First-principles data

crystal & symmetry & case & method & remark & result & observed \\
\hline
vacancy-ordered double perovskite Rb$_{2}$SeBr$_{6}$ & - & uniaxial ε_[111] = +2.4%, ε$_{⊥}$ = 0 & TASK & - & hole effective mass (harmonic mean over directions) 2.360 m_0 & - \\
C$_{8}$H$_{8}$OS$_{2}$ & P$\bar{1}$ & under biaxial strain of +1.5% in the (001) plane, other dimensions fixed & r2SCAN+D3(BJ) & doubtful & hole effective mass (harmonic mean over directions) 4.496 m_0 & - \\
PNO$_{2}$F$_{6}$ & C2/m & biaxially strained by +2% in the (001) plane & r2SCAN+D3(BJ) & doubtful & hole effective mass (harmonic mean over directions) 9.236 m_0; E$_{strained}$ − E$_{unstrained}$ -0.122 meV per atom & - \\
PbCa$_{2}$Br$_{6}$ & P$\bar{3}$1m & - & r2SCAN+D3(BJ) & - & hole effective mass (harmonic mean over directions) 1.222 m_0; Voigt–Reuss–Hill shear modulus 8.03 GPa; VRH Young's modulus 20.58 GPa; C11 38.51 GPa; C12 11.17 GPa & - \\
Bi$_{4}$RuBr$_{2}$ & I4/m & biaxially strained by +2% in the (110) plane & vdW-DF-cx & doubtful: the cells may differ in a second way, such as a distortion that only some of them made, so their differences needn't come from the stated change & hole effective mass (harmonic mean over directions) 2.995 m_0 & - \\
Ga2SeS & P21/m & - & MS-PBEl & - & hole effective mass (harmonic mean over directions) 0.407 m_0 & - \\
NbBaSbO$_{6}$ & P312 & - & DFT (r2SCAN) & - & hole effective mass (harmonic mean over directions) 1.994 m_0; 50th-percentile optical transition energy 8.744 eV & - \\
wurtzite CdTe & P6$_{3}$mc & biaxially strained by +0.8% in the (10$\bar{1}$0) plane & DFT (PBEsol) & - & hole effective mass (harmonic mean over directions) 0.172 m_0; E$_{strained}$ − E$_{unstrained}$ 0.750 meV per atom; avg. in-plane stress (+ = tension) 0.505 GPa & unstrained CdTe (zincblende, F-43m): hole mass = 0.63 m_e (300 K) \\
orthorhombic Zn2Cd2SSeTe2 & No. 38 & - & DFT (PBEsol) & - & hole effective mass (harmonic mean over directions) 0.152 m_0 & - \\
CsO$_{2}$Cl & Cmcm & under biaxial strain of +3% in the (100) plane, other dimensions fixed & DFT (r2SCAN) & - & hole effective mass (harmonic mean over directions) 2.314 m_0 & - \\
Sn$_{2}$Ba$_{3}$O$_{7}$ & Cmmm & - & mBEEF & - & hole effective mass (harmonic mean over directions) 1.531 m_0 & - \\
Ca2NCl & R-3m & +1.5% shear strain between [1-100] and [11-20] & TPSS & doubtful & hole effective mass (harmonic mean over directions) 2.364 m_0 & - \\
MgZn3Hg2Te6 & C2 & +0.8% biaxial strain in the (001) plane & DFT (r2SCAN) & - & hole effective mass (harmonic mean over directions) 0.203 m_0; E$_{strained}$ − E$_{unstrained}$ 0.645 meV per atom; avg. in-plane stress (+ = tension) 0.419 GPa & - \\
C$_{22}$H$_{12}$N$_{2}$O$_{2}$S & P$\bar{1}$ & at 1 GPa & optB88-vdW & doubtful & hole effective mass (harmonic mean over directions) 6.031 m_0 & - \\
Al$_{2}$Ga$_{5}$InP$_{2}$As$_{6}$ & Fmm2 & - & DFT (PBEsol) & - & hole effective mass (harmonic mean over directions) 0.134 m_0 & - \\
LaLi$_{2}$SbTe$_{3}$S & Pm & - & rVV10 & - & hole effective mass (harmonic mean over directions) 0.315 m_0 & - \\
C6H18AlCl3N2 & No. 62 & +2% uniaxial strain along [100], other dimensions held & rVV10 & doubtful & hole effective mass (harmonic mean over directions) 3.026 m_0 & - \\
InAgMgTe$_{3}$ & Cm & - & DFT (PBEsol) & doubtful & hole effective mass (harmonic mean over directions) 0.167 m_0 & - \\
AlInPSb & P$\bar{4}$m2 & - & TASK & - & hole effective mass (harmonic mean over directions) 0.220 m_0 & - \\
CuBSSe & Cc & - & GLLB-SC & - & hole effective mass (harmonic mean over directions) 0.380 m_0 & - \\
TlInF$_{6}$ & R$\bar{3}$ & fixed InRhF$_{6}$ cell & DFT (r2SCAN) & doubtful & hole effective mass (harmonic mean over directions) 1.868 m_0 & - \\
C10H16N2Se2 & P-1 & at 1 GPa & r2SCAN+D4 & - & hole effective mass (harmonic mean over directions) 1.825 m_0 & - \\
α-GeSe & Pnma & - & DFT (r2SCAN) & - & hole effective mass (harmonic mean over directions) 1.156 m_0 & - \\
Pb$_{2}$Zn$_{2}$SSe$_{2}$Te & Amm2 & - & DFT (r2SCAN) & doubtful & hole effective mass (harmonic mean over directions) 0.557 m_0 & - \\
brookite (TiO$_{2}$) & - & - & GFN1-xTB (tight binding) & - & hole effective mass (harmonic mean over directions) 3.042 m_0 & TiO2 (anatase, I41/amd): hole mass = 0.8 m_e \\
GaNiInF$_{6}$ & P312 & - & rMS-RPBEl & - & hole effective mass (harmonic mean over directions) 1.588 m_0; maximum site-projected spin moment 1.747 μ_B & - \\
Rb3NaS2 & P-4m2 & - & DFT (PBEsol) & - & hole effective mass (harmonic mean over directions) 2.406 m_0 & - \\
C5H4O3 & P21/c & at 8 GPa & rVV10 & - & hole effective mass (harmonic mean over directions) 3.008 m_0 & - \\
Cd2Zr3O8 & C2/m & +1.5% biaxial strain in the (010) plane, other dimensions held & DFT (PBEsol) & doubtful & hole effective mass (harmonic mean over directions) 1.823 m_0 & - \\
BaRbCl$_{3}$ & R$\bar{3}$ & - & PBEsol+D3 & doubtful & hole effective mass (harmonic mean over directions) 5.127 m_0 & - \\
Be$_{5}$Hg$_{3}$S$_{7}$Se & P3m1 & - & DFT (r2SCAN) & - & hole effective mass (harmonic mean over directions) 0.635 m_0 & - \\
Sc$_{2}$BeSiN$_{4}$ & I$\bar{4}$2m & fixed BeAl$_{2}$SiN$_{4}$ cell & DFT (PBEsol) & - & hole effective mass (harmonic mean over directions) 1.312 m_0; C11 323.2 GPa; C12 302.5 GPa; C13 302.7 GPa; C33 355.2 GPa & - \\